DFT results

| Compound | Functional | Result |
|---|---|---|
| B-containing Σ = 5 (310) CSL boundary in Ni | VASP (PBEsol) | interface separation work (W_sep) 4.85 J m-2; grain boundary segregation energy -1.64 eV per solute; solute embrittlement potency (EP) -0.762 eV per solute; segregation energy of the most weakly bound solute -1.64 eV |
| Au on 3-plane ZnS on GaP(110) | DFT-PBEsol | interface separation work (W_sep) 1.35 J m-2 |
| TiN on 1.2 nm HfO2 and 0.5 nm SiO2, oxygen plane with 2 C and 1 N | DFT-PBE | interface separation work (W_sep) 8.23 J m-2 |
| TiC on 2.2 nm HfO2 and 0.4 nm SiO2, cap plane with 1 La, oxygen plane with 3 vacant, contact plane with 4 vacant, second plane with 1 N and 2 O | DFT-PBEsol | interface separation work (W_sep) 8.41 J m-2 |
| (110) InP substrate covered with 3 atomic planes of MgS followed by Ca | DFT-PBEsol | interface separation work (W_sep) 1.19 J m-2 |
| B-containing Σ = 5 (210) CSL boundary in W | Our DFT code (PBE) | interface separation work (W_sep) 5.49 J m-2; solute embrittlement potency (EP) -1.03 eV per solute; segregation energy of the most weakly bound solute -4.37 eV; grain boundary excess length 0.480 Å |
| Nb-containing Σ = 5 (310) CSL boundary in Ni | VASP (PBEsol) | interface separation work (W_sep) 5.02 J m-2; grain boundary segregation energy -1.33 eV per solute; solute embrittlement potency (EP) -0.963 eV per solute; segregation energy of the most weakly bound solute -1.33 eV |
| HfN on 2.6 nm HfO2 and 0.5 nm SiO2, oxygen plane with 2 C and 1 N, second plane with 2 vacant | PBEsol rigid separation | interface separation work (W_sep) 6.18 J m-2 |
| Al contact on Si(110) with 1 monolayers of ZnS in between | DFT-PBEsol | interface separation work (W_sep) 1.58 J m-2 |
| Ti Σ7(21-30) with Ni | VASP (PBEsol) | interface separation work (W_sep) 3.80 J m-2; grain boundary segregation energy -0.853 eV per solute; segregation energy of the most weakly bound solute -0.853 eV; grain boundary excess length 0.230 Å |
| MoC on the HfO2/SiO2 bilayer dielectric (2.5 nm/0.7 nm) with 1 niobium atom(s) at the contact plane and 2 scandium atom(s) at the cap plane | PBEsol rigid separation | interface separation work (W_sep) 5.44 J m-2 |
| NbN/HfO2/SiO2 structure (t_HfO2 = 1.8 nm, t_SiO2 = 1 nm) whose cap, oxygen and second planes respectively contain 1 Mg, 3 N and 2 vacancies | DFT-PBEsol | interface separation work (W_sep) 6.25 J m-2 |
| ZrN electrode on 1.8-nm-thick HfO2 and 0.7-nm-thick SiO2 with 1 Al and 1 Y atoms in the capping plane plus 3 oxygen-plane and 4 contact-plane vacancies | PBEsol rigid separation | interface separation work (W_sep) 7.81 J m-2 |
| Y3Si5 contact to 3 × 10²⁰ cm⁻³ doped Si with 3/3 monolayer of Sn in atomic plane 1 | DFT-PBE | interface separation work (W_sep) 2.56 J m-2 |
| Ca contact on Ge(110) with 2 monolayers of BeTe in between | DFT-PBEsol | interface separation work (W_sep) 1.29 J m-2 |
| Au Σ5(310) with Be and Y | Our DFT code (PBE) | interface separation work (W_sep) 1.64 J m-2; grain boundary segregation energy -0.658 eV per solute; grain boundary excess length 1.48 Å |